Calculated properties

transition-state theory on r2SCAN+rVV10 gives HfI4 adsorbed on a full inhibitor layer of trimethoxy(propyl)silane (bound by Si(nPr)(OMe)3 → SiC6H15O3* + ½ H2; 1.9 per nm²) on clean Ru(0001) surface (1.57 nm² cell, gas at 10 Pa) (remark: not checked against measurements; with estimated vibrations) a log10 of the equilibrium fractional coverage by the intact molecule at 250 °C, ignoring reactions of -8.4.
transition-state theory on optB88-vdW//r2SCAN+rVV10 predicts that CF3COOH adsorbed on bare W(110) (1.13 nm² cell, gas at 10 Pa) (remark: not checked against measurements) has a log10 of the equilibrium fractional coverage by the intact molecule at 250 °C, ignoring reactions of 0.0.
transition-state theory on optB88-vdW//r2SCAN+rVV10 gives MoO2Cl2 adsorbed on a full inhibitor layer of (dimethylamino)trimethylsilane (bound by SiMe3(NMe2) → SiC5H14N* + ½ H2; 2.0 per nm²), less one molecule per cell, on bare Mo(110) (1.54 nm² cell, gas at 10 Pa) (remark: not checked against measurements; with estimated vibrations) a log10 of the equilibrium fractional coverage by the intact molecule at 400 °C, ignoring reactions of 0.0.
transition-state theory on optB88-vdW//r2SCAN+rVV10 predicts that PCl3 adsorbed on Cl-terminated Si(100)-(2×1), one Cl per surface dimer atom (1.18 nm² cell, gas at 10 Pa) (remark: not checked against measurements) has a log10 of the equilibrium fractional coverage by the intact molecule at 250 °C, ignoring reactions of -8.8.
transition-state theory on optB88-vdW//r2SCAN+rVV10 gives MoO2Cl2 adsorbed on a full inhibitor layer of trichloro(propyl)silane (bound by Si(nPr)Cl3 + H* → SiC3H7Cl2* + HCl; 2.7 per nm²), less one molecule per cell, on a-Al2O3 slab with 7.2 surface OH per nm² (1.11 nm² cell, gas at 10 Pa) (remark: not checked against measurements; one patch of a glass that a learned potential made; the slab has a lower form; with estimated vibrations) a log10 of the equilibrium fractional coverage by the intact molecule at 400 °C, ignoring reactions of -5.8.
transition-state theory on ωB97M-V//r2SCAN+rVV10 predicts that methanesulfonic acid adsorbed on a-SiO2 slab with 4.1 surface OH per nm² (1.45 nm² cell, gas at 10 Pa) (remark: not checked against measurements; one patch of a glass that a learned potential made; the slab has a lower form) has a log10 of the equilibrium fractional coverage by the intact molecule at 250 °C, ignoring reactions of -2.6.
transition-state theory on ωB97M-V//r2SCAN+rVV10 predicts that dicarbonyl(cyclopentadienyl)(ethyl)ruthenium adsorbed on a full inhibitor layer of acetic acid (bound by AcOH + NH2* → C2H3O2* + NH3; 4.3 per nm²) on amorphous Si3N4 with 4.3 NH2 and 4.3 NH per 100 Å² of surface (1.16 nm² cell, gas at 10 Pa) (remark: not checked against measurements; one patch of a glass that a learned potential made; the slab has a lower form; with estimated vibrations) has a log10 of the equilibrium fractional coverage by the intact molecule at 250 °C, ignoring reactions of -5.8.
transition-state theory on r2SCAN+rVV10 predicts that aniline adsorbed on amorphous HfO2 with 6.7 OH per nm² (1.19 nm² cell, gas at 10 Pa) (remark: not checked against measurements; one patch of a glass that a learned potential made) has a log10 of the equilibrium fractional coverage by the intact molecule at 250 °C, ignoring reactions of -1.6.
transition-state theory on optB88-vdW//r2SCAN+rVV10 predicts that MoF6 adsorbed on a full inhibitor layer of bis(dimethylamino)dimethylsilane (bound by SiMe2(NMe2)2 → SiC4H12N* + C2H6N*; 1.1 per nm²) on TiN(100) (clean surface) (1.78 nm² cell, gas at 10 Pa) (remark: not checked against measurements; its electronic state is in doubt; with estimated vibrations) has a log10 of the equilibrium fractional coverage by the intact molecule at 400 °C, ignoring reactions of 0.0.
transition-state theory on r2SCAN+rVV10 predicts that isopropoxodimethylaluminium adsorbed on a full inhibitor layer of butanethiol (bound by BuSH → C4H9S* + ½ H2; 6.1 per nm²), less one molecule per cell, on clean Cu(111) surface (1.48 nm² cell, gas at 10 Pa) (remark: not checked against measurements; the inhibitors move aside, over an unknown barrier; with estimated vibrations) has a log10 of the equilibrium fractional coverage by the intact molecule at 250 °C, ignoring reactions of -5.8.